Calculated properties

Task: estimate the MS-PBEl result for the (100) tetragonal LaSnO surface [No. 129] (10.1 Å film) (remark: doubtful: it includes the strain energy of another functional's geometry).
Answer: surface energy γ 0.64 J/m²

Task: estimate the SOGGA result for the (110) surface of NbIr5Ga4 [P4/mmm] (8.3 Å film) (remark: doubtful: it includes the strain energy of another functional's geometry).
Answer: surface energy γ 2.24 J/m²

Task: estimate the PBEsol result for the (110) tetragonal ScZr5Ru4 surface [No. 123] (9.2 Å film).
Answer: surface energy γ 1.92 J/m²

Task: estimate the HSE06 result for the (010) orthorhombic Hf2ZrRhAu2Al3 surface [No. 38] (11.6 Å film) (remark: doubtful: it includes the strain energy of another functional's geometry).
Answer: surface energy γ 2.03 J/m²

Task: estimate the optB86b-vdW result for the (110) orthorhombic Y2AgSe surface [No. 63] (11.7 Å film) (remark: doubtful: it includes the strain energy of another functional's geometry).
Answer: surface energy γ 1.30 J/m²

Q: What does EAM (force field) give for the (10-10) rhombohedral Ti3Mo3Al2 surface [No. 155] (6.1 Å film)?
A: The surface energy γ is 1.42 J/m².

Task: estimate the PBEsol result for the (10-11) trigonal YAlSi2 surface [No. 164] (6.7 Å film).
Answer: surface energy γ 1.55 J/m²

Q: What does optB88-vdW give for the (100) tetragonal CaScTaIr2 surface [No. 119] (8.7 Å film) (remark: doubtful: it includes the strain energy of another functional's geometry)?
A: The surface energy γ is 1.68 J/m².